{"formula": "[ZrF(OH)3(H2O)2] in aqueous solution", "case": "distorted octahedral, S = 0", "xc": "ωB97M-V/SMD//B3LYP-D4 with no outer waters", "Wiberg bond order from Zr to F": 0.66, "lowest Wiberg bond order from Zr to hydroxide": 0.80, "highest Wiberg bond order from Zr to hydroxide": 0.84, "lowest Wiberg bond order from Zr to water": 0.26, "highest Wiberg bond order from Zr to water": 0.29}
{"formula": "[ZrF2(H2O)6]²⁺(aq)", "case": "spin singlet, dodecahedral coordination", "xc": "ωB97M-V/SMD//B3LYP-D4 with no outer waters", "Wiberg bond order from Zr to F": 0.73, "lowest Wiberg bond order from Zr to water": 0.30, "highest Wiberg bond order from Zr to water": 0.36}